Compound  Symmetry  System  Functional  Remark  Electron affinity [eV]
La2Sr2O5  Cmce, No. 64  (001) face, t_film = 10.2 Å  DFT (PBEsol)  -  1.32
CrS2  R3m, No. 160  sheet, 1L  r2SCAN+D3(BJ)  -  5.06
HgI2  -  neutral vacancy on the Hg sublattice in a sheet, 24 atoms per supercell  SG4  doubtful  4.50
PtSrH4  Immm, No. 71  (001) face, t_film = 14.0 Å  HSE06 hybrid DFT  -  3.89
SnTeS4  -  Bi replacing Sn in a sheet, 1 of 12 replaced  HISS  -  6.54
FeHgO  C2/m  (100) surface, 4.3 Å film  HSE06 hybrid DFT  doubtful  4.29
Li3Cs2Br5  C2/m, No. 12  (010) face, t_film = 4.3 Å  r2SCAN meta-GGA  -  1.42
BiAlTe3  P21/m  (010) surface, 8.3 Å film  HSE06 hybrid DFT  -  4.03